First-principles data

HSE gives the (11-20) surface plane of Ba2GaPt (#160) (6.7 Å film) a calculated E_gap of 0.00 eV.